According to r²SCAN, GaPtO4 (I41md, tetragonal) has a root mean square atomic displacement (Pt, ∥ c, 298 K) of 0.043 Å, an rms vibrational amplitude of platinum in a direction perpendicular to c at 298 K of 0.048 Å, a root mean square atomic displacement (Ga, ∥ c, 298 K) of 0.054 Å, an rms vibrational amplitude of gallium in a direction perpendicular to c at 298 K of 0.066 Å, a root mean square atomic displacement (O, ∥ c, 298 K) of 0.060 Å and an rms vibrational amplitude of oxygen in a direction perpendicular to c at 298 K of 0.075 Å.
According to r²SCAN, TiEu2O5 (Pnma, orthorhombic) has an rms vibrational amplitude of Eu in the a direction at 298 K of 0.068 Å, an RMS atomic displacement (Eu, b axis, 298 K) of 0.061 Å, a root mean square atomic displacement (Eu, ∥ c, 298 K) of 0.070 Å, an rms vibrational amplitude of Ti in the a direction at 298 K of 0.062 Å, an RMS atomic displacement (Ti, b axis, 298 K) of 0.064 Å and a root mean square atomic displacement (Ti, ∥ c, 298 K) of 0.064 Å.
At the r²SCAN level, Pu3AcTl2O12 (R-3m, rhombohedral) shows a root mean square atomic displacement (O, ∥ c, 298 K) of 0.119 Å and an rms vibrational amplitude of oxygen in a direction perpendicular to c at 298 K of 0.123 Å.
At the r²SCAN+rVV10 level, SnHgCuAgTe4 (I-4, tetragonal) shows a root mean square atomic displacement (Sn, ∥ c, 298 K) of 0.122 Å, an rms vibrational amplitude of tin in a direction perpendicular to c at 298 K of 0.121 Å, a root mean square atomic displacement (Te, ∥ c, 298 K) of 0.131 Å and an rms vibrational amplitude of tellurium in a direction perpendicular to c at 298 K of 0.130 Å.
At the r²SCAN+U level, Li2CoW2O8 (P-1) shows an rms vibrational amplitude of Li in the a direction at 298 K of 0.115 Å, an RMS atomic displacement (Li, b axis, 298 K) of 0.119 Å, a root mean square atomic displacement (Li, ∥ c, 298 K) of 0.113 Å, an rms vibrational amplitude of Co in the a direction at 298 K of 0.072 Å, an RMS atomic displacement (Co, b axis, 298 K) of 0.078 Å and a root mean square atomic displacement (Co, ∥ c, 298 K) of 0.075 Å.
At the r²SCAN level, CrB-type AlZr (Cmcm, orthorhombic) shows an rms vibrational amplitude of Zr in the a direction at 298 K of 0.071 Å, an RMS atomic displacement (Zr, b axis, 298 K) of 0.070 Å, a root mean square atomic displacement (Zr, ∥ c, 298 K) of 0.077 Å, an rms vibrational amplitude of Al in the a direction at 298 K of 0.100 Å, an RMS atomic displacement (Al, b axis, 298 K) of 0.074 Å and a root mean square atomic displacement (Al, ∥ c, 298 K) of 0.067 Å.
According to r²SCAN, ordered Ga1.5Al0.5O3 (R-3, rhombohedral) has a root mean square atomic displacement (Ga, ∥ c, 298 K) of 0.060 Å, an rms vibrational amplitude of gallium in a direction perpendicular to c at 298 K of 0.057 Å, a root mean square atomic displacement (Al, ∥ c, 298 K) of 0.061 Å, an rms vibrational amplitude of aluminum in a direction perpendicular to c at 298 K of 0.058 Å, a root mean square atomic displacement (O, ∥ c, 298 K) of 0.066 Å and an rms vibrational amplitude of oxygen in a direction perpendicular to c at 298 K of 0.061 Å.
At the r²SCAN+rVV10 level, Rb3BAs2 (C2/c, monoclinic) shows an rms vibrational amplitude of Rb in the a direction at 298 K of 0.188 Å, an RMS atomic displacement (Rb, b axis, 298 K) of 0.168 Å, a root mean square atomic displacement (Rb, ∥ c, 298 K) of 0.175 Å, an rms vibrational amplitude of B in the a direction at 298 K of 0.138 Å, an RMS atomic displacement (B, b axis, 298 K) of 0.140 Å and a root mean square atomic displacement (B, ∥ c, 298 K) of 0.135 Å.
At the r²SCAN+rVV10 level, YTeO3(NO3) (Cmce) shows an rms vibrational amplitude of Te in the a direction at 298 K of 0.070 Å, an RMS atomic displacement (Te, b axis, 298 K) of 0.089 Å, a root mean square atomic displacement (Te, ∥ c, 298 K) of 0.089 Å, an rms vibrational amplitude of O in the a direction at 298 K of 0.169 Å, an RMS atomic displacement (O, b axis, 298 K) of 0.124 Å and a root mean square atomic displacement (O, ∥ c, 298 K) of 0.112 Å.
According to r²SCAN, MgBaO2 (Cmcm, orthorhombic) has an rms vibrational amplitude of O in the a direction at 298 K of 0.089 Å, an RMS atomic displacement (O, b axis, 298 K) of 0.091 Å and a root mean square atomic displacement (O, ∥ c, 298 K) of 0.106 Å.
At the r²SCAN level, AlB2 (P6/mmm) shows a root mean square atomic displacement (Al, ∥ c, 298 K) of 0.070 Å, an rms vibrational amplitude of aluminum in a direction perpendicular to c at 298 K of 0.076 Å, a root mean square atomic displacement (B, ∥ c, 298 K) of 0.076 Å and an rms vibrational amplitude of boron in a direction perpendicular to c at 298 K of 0.060 Å.
At the r²SCAN level, NbNdNaKO5 (P4/nmm, tetragonal) shows a root mean square atomic displacement (Nb, ∥ c, 298 K) of 0.067 Å, an rms vibrational amplitude of niobium in a direction perpendicular to c at 298 K of 0.071 Å, a root mean square atomic displacement (O, ∥ c, 298 K) of 0.111 Å and an rms vibrational amplitude of oxygen in a direction perpendicular to c at 298 K of 0.091 Å.